First-principles data

Compound & Case & Functional & Remark & Reaction threshold energy from thermochemistry at 0 K [eV] \\
\hline
gas-phase ion-pair formation e⁻ + SiEtCl3 → SiEtCl2⁺ + Cl⁻ + e⁻ & - & ωB97M-V//ωB97X-D3(BJ) & not checked against measurements & 8.32 \\
gas-phase dissociative ionization e⁻ + Pt(MeCp)Me3 → PtMe3 + MeCp⁺ + 2 e⁻ & - & B2GP-PLYP-D3(BJ)//ωB97X-D3(BJ) & not checked against measurements; a ground state's spin is unsure & 11.39 \\
gas-phase ion-pair formation e⁻ + ZnMe(OEt) → ZnMe⁻ + OEt⁺ (rearranged) + e⁻ & - & PBE0-D3(BJ)//ωB97X-D3(BJ) & not checked against measurements & 9.15 \\
the gas-phase dissociative electron attachment e⁻ + CrI3 → CrI2⁻ + I & - & CCSD(T)//ωB97X-D3(BJ) & not checked against measurements; some of this molecule's thresholds have a large triples correction & -1.40 \\
dissociative electron ionisation of an isolated IrBr molecule into Ir⁺, neutral Br and 2 outgoing electrons & - & r2SCAN-D4//ωB97X-D3(BJ) & not checked against measurements; includes a large, rough spin-orbit shift; a ground state's spin is unsure & 12.08 \\
dissociative electron ionisation of an isolated ZnCl(NH$_{2}$) molecule into Zn(NH$_{2}$)⁺, atomic chlorine and 2 outgoing electrons & - & ωB97M-V//ωB97X-D3(BJ) & not checked against measurements & 12.59 \\
gas-phase dissociative electron attachment e⁻ + Nb(NtBu)(NEt2)3 → Nb(NtBu)(NEt2)2 + NEt2⁻ & - & PBE0-D3(BJ)//ωB97X-D3(BJ) & not checked against measurements & 2.89 \\
gas-phase dissociative ionization e⁻ + Ru(CO)(CNMe) → Ru(CO) + CNMe⁺ + 2 e⁻ & CNMe: methyl isocyanide & r2SCAN-D4//ωB97X-D3(BJ) & not checked against measurements; a ground state's spin is unsure & 13.13 \\
the gas-phase ion-pair formation e⁻ + Se(OH) → Se⁺ + OH⁻ + e⁻ & - & CCSD(T)//ωB97X-D3(BJ) & not checked against measurements & 10.58 \\
the gas-phase dissociative electron attachment e⁻ + Mo(CO)3(PH3) → Mo(CO)3⁻ + PH3 & - & ωB97M-V//ωB97X-D3(BJ) & not checked against measurements & 0.14 \\
gas-phase dissociative ionization e⁻ + tBuSH → tBu + SH⁺ + 2 e⁻ & parent molecule: tert-butanethiol & PBE0-D3(BJ)//ωB97X-D3(BJ) & not checked against measurements & 13.25 \\
gas-phase dissociative ionization e⁻ + GeCl(OEt) → GeCl⁺ + OEt + 2 e⁻ & - & r2SCAN-D4//ωB97X-D3(BJ) & not checked against measurements; a structure keeps a stray imaginary mode & 11.23 \\
electron-impact fragmentation of HNiPr$_{2}$ gas into the cation (CH$_{3}$)$_{2}$CHNHC(CH$_{3}$)$_{2}$⁺ and the atomic anion H⁻ & parent molecule: diisopropylamine & ωB97M-V//ωB97X-D3(BJ) & not checked against measurements & 7.80 \\
HfCl$_{4}$⁻ formation through loss of neutral C$_{2}$H$_{4}$ in DEA to gaseous HfCl$_{4}$(C$_{2}$H$_{4}$) & - & B2GP-PLYP-D3(BJ)//ωB97X-D3(BJ) & not checked against measurements & -0.84 \\
gas-phase dissociative electron attachment e⁻ + Mo(tBu)Cl5 → Mo(tBu)Cl4 + Cl⁻ & - & PBE0-D3(BJ)//ωB97X-D3(BJ) & not checked against measurements; the neutral has a lower form & -2.15 \\
the gas-phase ion-pair formation e⁻ + AsI3 → AsI2⁺ + I⁻ + e⁻ & - & PBE0-D3(BJ)//ωB97X-D3(BJ) & not checked against measurements & 7.00 \\
gas-phase dissociative ionization e⁻ + NHtBu → NtBu⁺ (rearranged) + H + 2 e⁻ & parent molecule: tert-butylaminyl radical & r2SCAN-D4//ωB97X-D3(BJ) & not checked against measurements & 9.48 \\
the gas-phase dissociative ionization e⁻ + SbH2(OMe) → SbH(OMe)⁺ + H + 2 e⁻ & - & PBE0-D3(BJ)//ωB97X-D3(BJ) & not checked against measurements & 10.39 \\
dissociative electron ionisation of an isolated RuBr$_{2}$ molecule into RuBr⁺, atomic bromine and 2 outgoing electrons & - & r2SCAN-D4//ωB97X-D3(BJ) & not checked against measurements & 11.57 \\
dissociative electron attachment to gas-phase FeOCl yielding FeCl⁻ + O & - & PBE0-D3(BJ)//ωB97X-D3(BJ) & not checked against measurements; a ground state's spin is unsure & 2.92 \\
gas-phase dissociative ionization e⁻ + SnMe2Br → SnMeBr + CH3⁺ + 2 e⁻ & - & CCSD(T)//ωB97X-D3(BJ) & not checked against measurements & 11.14 \\
electron-impact fragmentation of SbOBr$_{2}$ gas into the cation SbBr$_{2}$⁺ and the atomic anion O⁻ & - & r2SCAN-D4//ωB97X-D3(BJ) & not checked against measurements & 9.72 \\
electron-impact fragmentation of YOF gas into the cation YF⁺ and the atomic anion O⁻ & - & r2SCAN-D4//ωB97X-D3(BJ) & not checked against measurements & 11.41 \\
reaction YO(OH)(g) + e⁻ → YO(g) + OH⁺(g) + 2e⁻ & - & PBE0-D3(BJ)//ωB97X-D3(BJ) & not checked against measurements & 17.41 \\